Crystal  Space group  Case  Method  Remark  Result
Pt(CH₂)(CH₃)(CO)₂ on Pt(111)  -  -  r2SCAN+rVV10//rev-vdW-DF2  the same calculation in rev-vdW-DF2 missed its lab check; a bond is so stretched that an adsorbate may be little more than its pieces; a ligand is bound by another atom than usual  ΔEf [Pt(s), CH₄(g), H₂O(g), H₂(g) reference] 3.80 eV
HfO₂ (polar orthorhombic, No. 29) doped with Gd on 6.25% of cation sites and F on 3.12% of anion sites  -  stress-free, one quasi-random Hf30Gd2O62F2 cell, uniform polarization reversal through the tetragonal structure  r2SCAN+rVV10  the tetragonal structure is distorted; 4f levels left out  VTS per cation 33.75 Å3; calculated band-gap energy (at the transition state) 5.18 eV
Ga DB (3 N back-bonds) with Ge on the Ga site, SiO₂ on polar Al₀.₂₅Ga₀.₇₅N, near-interface  -  0.5 Å into the Al0.25Ga0.75N from interface 1, the metal face, (0001), of Al0.25Ga0.75N against SiO2  HISS  one site in one model; includes a wider rearrangement of the stack; the same calculation in HSE06 missed its lab check  thermodynamic charge transition level ε(+1/0) referenced to the Al₀.₂₅Ga₀.₇₅N valence band maximum 2.47 eV
amorphous Si₃N₄ with surface concentrations [F] = 4.3 nm⁻² and [NH] = 4.3 nm⁻²  -  etch step (*N)2(*NH)SiF + HF(g) → (*N)2SiF2···*NH2 (HF adding across the Si-N back bond (to *NH)), at the Si that starts bonded to F at 1.59, N at 1.69, N at 1.80 and N at 1.84 Å, 1.16 nm² cell  rev-vdW-DF2//r2SCAN+rVV10  r2SCAN+rVV10 missed its lab check on barriers; its edge-sharing tetrahedra may be unusually reactive; one patch of a glass that a learned potential made; one site of one small amorphous model; other bonds change too; the surface is metastable, as it has a lower form  reverse activation energy 3.86 eV
4H-SiC  P63mc  P on Si's site next to Ti on Si's site, 4H polytype, charge +1, on the Si site with 4 C at 1.88 to 1.89 Å  r²SCAN  -  net atomic charge from Bader analysis for one C atom 1.1 Å from the center of the defect -2.34 e; avg. Bader charge (2 C sites, 2.4 Å from defect center) -2.47 e; avg. Bader charge (2 C sites, 2.5 Å from defect center) -2.50 e; avg. Bader charge (4 Si sites, 2.7 Å from defect center) 2.73 e; net atomic charge from Bader analysis for one C atom 3.2 Å from the center of the defect -2.49 e; q_Bader(C) for one atom 3.4 Å from the defect center (lower of 2 distinct values at this distance) -2.72 e
monoclinic HfO2  P21/c  interstitial Mg, charge +2, no free-carrier scattering, averaged over directions  r2SCAN + T-matrix and Boltzmann transport  this method missed its lab check on dopants that give free carriers; the defect's scattering is probably a little low; the host's anharmonic force constants fit less well than usual  κL at 300 K with 1 × 10¹⁷ defects/cm³ 13.0 W m-1 K-1; lattice thermal conductivity at 300 K for a defect concentration of 1 × 10¹⁸ cm⁻³ 13.0 W m-1 K-1; phonon contribution to the thermal conductivity at 300 K with 1 × 10¹⁹ defects per cm³ 12.7 W m-1 K-1; κL at 300 K with 1 × 10²⁰ defects/cm³ 10.7 W m-1 K-1; κ_lat(300 K) at a defect concentration of 1×10²¹ cm⁻³ 5.94 W m-1 K-1
H-adsorbed ZrN(100) (θ = 9.5 H/nm², initially adsorbate-free surface)  -  reaction H(g) → H(surface), 0.84 nm² cell  RPBE//r2SCAN+rVV10  not checked against measurements  mean differential reaction energy over the range from zero to this coverage -2.18 eV
α-cristobalite SiO2(101) with 4.9 single silanols per nm²  -  band of the O-H stretch of OH bonded to Ru and Si (one mode per cell) at the reacting site before the step O-Ru(C5H5)* + HCOOH → O-Ru(O2CH)* + CpH (earlier: RuCp2 binds at O-H and loses Cp as CpH), 1.6 nm² cell  r2SCAN+rVV10  not checked against measurements  infrared intensity per cell for polarization perpendicular to the surface 8.1 km/mol
zinc-blende gallium phosphide  -  phosphorus–gallium divacancy (V_{P}–V_{Ga}), charge -2, atom: Ga with 3 P at 2.41 to 2.49 Å and 1 Ga at 2.96 Å, 2.0 Å from the defect  r²SCAN  -  Ga Bader charge q (ground state) 0.55 e; Δq_Bader(Ga) relative to the pristine bulk -0.25 e
bimolecular gas-phase addition step HCOOH + MoOCl₄ → Mo(HCOO)(OH)Cl₄  -  -  ωB97M-V//ωB97X-D3(BJ)  not checked against measurements; a species has a lower, rearranged form  heat of reaction ΔH at 298 K 92.1 kJ mol⁻¹; reaction free energy ΔG at 100 °C and 1 bar 148.9 kJ mol⁻¹; reaction free energy ΔG at 200 °C and 1 bar 164.7 kJ mol⁻¹; reaction free energy ΔG at 300 °C and 1 bar 180.4 kJ mol⁻¹; reaction free energy ΔG at 400 °C and 1 bar 195.9 kJ mol⁻¹
interstitial H near the interface of nitrided SiO2 on Si0.75Ge0.25(110) strained to Si  -  0.5 Å into the amorphous SiO2 from interface 1, bonded to 1 N at charge +1, bonded to 1 Si at charge -1  TASK  one site in one model; one charge is only metastable; the H stays a proton, with its electrons on the stack's own atoms; the same calculation in HSE06 missed its lab check  thermodynamic charge transition level ε(+1/0) referenced to the Si₀.₇₅Ge₀.₂₅ valence band maximum 1.15 eV
hexagonal germania  -  interstitial H atom (Hᵢ), net spin 1 μB at charge 0 and 0 μB at charge -1  r²SCAN  one charge is never the lowest (negative U); one vibration describes it poorly; such values missed their lab check  electron–phonon coupling strength (Huang–Rhys factor) in charge state 0, from the geometry of charge state -1 130; effective phonon energy ħΩ in charge state 0, along the 0/-1 configuration coordinate 17 meV; effective phonon energy ħΩ in charge state -1, along the 0/-1 configuration coordinate 25 meV; spectral width of the emission at T = 0 K (h⁺ capture, initial q = -1) 0.48 eV